- amorphous SiO2 network averaging 1/6 OH group per Si atom (model stoichiometry Si36O75H6), reaction Si-OH + NH3 → Si-NH2 + H2O of one molecule with one Si-OH bond, one site selected for a low-lying product, d(Si–O) = 1.62 Å, ∠Si–O–H = 114°, attacked Si with 4 O neighbors, leaving O with 1 H and 1 Si: r2SCAN+rVV10 (remark: this method missed its lab check on reaction energies; the glass is a bond-switching model) Gibbs free energy of reaction at 25 °C with the byproduct released to the gas phase and each gas at 1 bar 0.40 eV, Gibbs free energy of reaction at 400 °C with the byproduct released to the gas phase and each gas at 1 bar 0.38 eV, Gibbs free energy of reaction at 900 °C with the byproduct released to the gas phase and each gas at 1 bar 0.36 eV
- porous OSG low-k dielectric (SiCOH) with Si:CH3 = 3:2 (represented by Si27C18O45H54), reaction Si-CH3 + HF → Si-F + CH4 of one molecule with one Si-CH3 bond, one site picked for a low-lying product, d(Si–C) = 1.84 Å, attacked Si bound to 3 O + 1 C, leaving C to 3 H + 1 Si, ∠Si–C–X = 109°, 111°, 113°: r2SCAN+rVV10 (remark: this method missed its lab check on reaction energies; the glass is a bond-switching model) Gibbs free energy of reaction at 25 °C with the byproduct released to the gas phase and each gas at 1 bar -1.66 eV, Gibbs free energy of reaction at 400 °C with the byproduct released to the gas phase and each gas at 1 bar -1.61 eV, Gibbs free energy of reaction at 900 °C with the byproduct released to the gas phase and each gas at 1 bar -1.50 eV
- a-SiCN:H with 39 at.% H (modeled as Si36N22C28H54), reaction Si-C + H2S → Si-SH + H-C of one molecule with one Si-C bond, Si–C scission at a site chosen as representative, 1.85 Å bond, target Si bound to 1 H, 1 N and 2 C, leaving-group C to 1 H and 3 Si at 106°, 110° and 116° to the cleaved bond: r2SCAN+rVV10 (remark: this method missed its lab check on reaction energies; the glass is a bond-switching model) Gibbs free energy of reaction at 25 °C with each gas at 1 bar 1.91 eV, Gibbs free energy of reaction at 400 °C with each gas at 1 bar 2.53 eV, Gibbs free energy of reaction at 900 °C with each gas at 1 bar 3.32 eV
- SiN:H (amorphous, H content 20 at.%, model Si44N62H26), reaction Si-H + HBr → Si-Br + H2 of one molecule with one Si-H bond, single representative site, d(Si–H) = 1.48 Å, attacked Si coordination: 1 H + 3 N, leaving H coordination: 1 Si: r2SCAN+rVV10 (remark: this method missed its lab check on reaction energies; the glass is a bond-switching model) Gibbs free energy of reaction at 25 °C with the byproduct released to the gas phase and each gas at 1 bar -0.02 eV, Gibbs free energy of reaction at 400 °C with the byproduct released to the gas phase and each gas at 1 bar 0.09 eV, Gibbs free energy of reaction at 900 °C with the byproduct released to the gas phase and each gas at 1 bar 0.21 eV